PBEsol on rescaled r2SCAN geometries gives an unsupported (10-11) film with a thickness of 2.95 nm, made of hexagonal Re in P63/mmc, No. 194 (conduction along [11-2-3] at 300 K, 28 layers of atoms, each face ending in Re and cut 0.35 Å above the layer beneath) (remark: not checked against measurements) a width-normalized ballistic conductance of 26.3 G₀/nm, a G_ballistic/A of 0.695 ×10¹⁵ S/m², a ballistic conductance per unit area relative to bulk of 0.487 and a conductivity relative to bulk at the same constant relaxation time of 0.270.
PBEsol + Landauer transport gives Mn substituting for Ti at the (131) twin boundary in C54 TiSi2 (2.74 solute atoms per nm², with a the shortest axis and c the longest) (remark: the same calculation in r2SCAN missed its lab check on pure metals' clean boundaries; the functionals differ widely on the added resistance; what a magnetic solute adds depends strongly on the functional; the functionals differ on the solute's moment; may not be converged; its magnetic state is unsure) a spin-up channel area-specific resistance of 4.74 fΩ m² and a specific resistance, ↓ spin channel only of 4.74 fΩ m².
transition-state theory on RPBE with PBEsol's prefactor gives an isolated Os adatom on Ti(0001) (remark: the same calculation in r2SCAN+rVV10 missed its lab check on barriers) a surface-diffusion hop rate per path, lowest-barrier direction, 25 °C of 4.5e+07 s⁻¹, a surface-diffusion hop rate per path, lowest-barrier direction, 100 °C of 3.8e+08 s⁻¹, a surface-diffusion hop rate per path, lowest-barrier direction, 250 °C of 4.4e+09 s⁻¹ and a surface-diffusion hop rate per path, lowest-barrier direction, 400 °C of 1.7e+10 s⁻¹.
LAK on r2SCAN geometries predicts that an H atom (neighbours Ga at 1.64 Å (which has 4 O), In at 1.96 Å (4 O); nearest O at 2.54 and 2.55 Å) at an O vacancy holding one H (charge +1; as H on metal; the missing O was bonded to 1 In and 2 Ga; nearest metals Ga at 1.9 Å, In at 2.2 Å, Ga at 2.3 Å, Ga at 3.1 Å and Ga at 3.7 Å) in amorphous In-Ga oxide (In:Ga = 1:2) (remark: such values missed their lab check, which had only other elements; a learned potential made the glass) has a C_Q (e²qQ/h) of ²H of 0.095 MHz and a ηQ of 0.02.
RPBE on r2SCAN geometries predicts that vacancy-mediated migration of Zr in cubic OsAl in Pm-3m, No. 221 (starting pair Zr_Os–V_Os, lowest pair with Zr at Al's site, elemental or spontaneous-vacancy rich limits, no competing compounds) (remark: the same calculation in r2SCAN missed its lab check; an upper bound; diffusion in real samples may be far faster) has an activation energy of diffusion with equilibrium vacancies, Os-rich of 3.93 eV and an activation energy of diffusion with equilibrium vacancies, Al-rich of 3.21 eV.
HSE06 ΔSCF on r2SCAN geometries predicts that an In atom (neighbours O at 2.13, 2.16, 2.18, 2.19, 2.26 and 2.26 Å; nearest metal Zn at 2.86 Å; 2.67 Å from the defect) at interstitial H (charge +1; as a hydroxyl; nearest metals Ga at 2.6 Å, Zn at 2.6 Å, In at 2.7 Å, In at 2.7 Å and In at 2.7 Å) in a-In–Ga–Zn–O with cation ratio In:Ga:Zn = 2:3:1 (remark: not checked against measurements; a learned potential made the glass; the structure isn't a minimum in HSE06; includes a lasting rearrangement of the glass; without the cell's charged background, about 0.2 eV higher per unit of positive charge) has a ΔBE(In 3d) relative to the In mean in the defect-free film of 0.03 eV.
harmonic transition-state theory on rev-vdW-DF2 predicts that the step H2O* → OH* + H* on hfac-precovered Ru(0001) (1.3 hfac/nm²) (1.59 nm² cell, hfac: hexafluoroacetylacetonate) (remark: this method missed its lab check on clean surfaces' barriers; the barrier may be too high, as the path starts above the reactants' lowest state) has a log10 of the forward rate coefficient in s⁻¹ at 200 °C of 1.3, a log10 of the forward rate coefficient in s⁻¹ at 300 °C of 3.5, a log10 of the forward rate coefficient in s⁻¹ at 400 °C of 5.0 and a log10 of the site-normalized backward rate constant in s⁻¹ at unit coverages, 300 °C of 1.1.
r2SCAN molecular dynamics predicts that one impact of a neutral 25 eV Ar atom on initially bare monoclinic HfO2(-111), after adding 5.3 HF per nm² (incident along the normal, on a line that passes 1.68 Å from H 0.8 Å below the top and 1.51 Å from O 1.7 Å below the top, slab at 0 K, at the moment of the greatest force on the projectile) (remark: the total energy wasn't well conserved; one trajectory, not a mean) has a kinetic energy of the projectile of 0.55 eV.
ωB97M-V//PBE0-D3(BJ) gives the gas-phase reaction AlH3(thf) → AlH3 + THF (thf: tetrahydrofuran) (remark: this method missed its lab check) a Gibbs free energy of reaction at 500 K and 1 bar of 39 kJ/mol and a Gibbs free energy of reaction at 700 K and 1 bar of 12 kJ/mol.
rev-vdW-DF2 gives AlH(iPr-amd) adsorbed on Al-terminated NiAl(100) (iPr-amd: N,N'-diisopropylacetamidinate) (remark: this method missed its lab check) a ΔE_form (ref. Al(s), CH4(g), NH3(g), H2(g)) of 3.54 eV.
r2SCAN ΔSCF on r2SCAN+rVV10 geometries gives a Ga atom (in C2H6GaO; bonded to O and C, and to 2 O of the surface) of the adsorbed product of the step O-GaEt2* + H2O → O-GaEt(OH)* + C2H6 (earlier: GaEt3 binds at O-H and loses Et as C2H6) on OH-terminated amorphous InGaZnO4 (6.9 OH nm⁻²) (surface coverage 0.86 nm⁻²) (remark: its lab check passed, but had no case like this; one small patch, and a learned potential made the glass; the surface is metastable, as it has a lower form; its calibration, in a metal, may not carry over; the product may have lower forms) a Ga 2p3/2 binding energy (referenced to the vacuum level of the adsorbate-free surface, calibrated to one measured line) of 1122.01 eV.
B3LYP-D4/C-PCM predicts that the intermediate in the aqueous cleavage of the Si-O bond of SiH(CH3)2-OSiH3 (a cluster model of a silylated oxide or low-k film) by HF2⁻ (3 further explicit waters, etchant at 1 mol/L, associative path; at this point: adduct) has a r(Si–O_leaving) of 1.996 Å, a Si-F bond length (entering group) of 1.792 Å and an angle between the newly bound group and the leaving group at the reaction center of 173 deg.